DFT results

Within DFT-r2SCAN, the (110) surface of tetragonal CeC2 (space group I4/mmm) (10.5 Å film) is found to have a vacuum work function of 2.5 eV. When CeC2 (I4/mmm) is measured, the work function is 2.49 eV.
Within DFT-r2SCAN, a neutral Cd vacancy (site 2 of 2) in Mg2CdZnO4 (space group Pm) (32-atom cell, from the pure elements) is found to have a formation enthalpy of 5.3 eV.
Within DFT-r2SCAN, CrW4NbN6 (space group P-6m2) (remark: not the ground state) is found to have a cell parameter a of 2.883 Å and a c lattice constant of 17.05 Å.
a RuLa2Si(11-20) slab (space group R3m) (6.3 Å film) was studied in r²SCAN+SOC, where its theoretical energy gap equals 0.0 eV.
Nickel at the silicon position in Cu2MgSiS4 (space group Pmn21) (1 in 4) was studied in DFT-PBEsol, where its total spin magnetic moment of the cell equals 2 Bohr magnetons and its highest spin moment of any atom equals 0.939 Bohr magnetons.
Within HSE03, W substituting for Ti in Zr2TiC3 (space group I4/mmm) (1 in 5) is found to have an average DOS within approximately ±0.4 eV of the Fermi level of 0.160 states/eV per atom.
an AlAgZr(11-20) slab (space group P-6m2) (9.0 Å film) was studied in DFT-HSE06, where its vacuum work function equals 4.4 eV.
A (001) slab of AlPd8 (about 8 Å thick, with In for the outermost Al) was studied in DFT-PBEsol, where its average DOS within approximately ±0.2 eV of the Fermi level equals 1.213 states/eV per atom.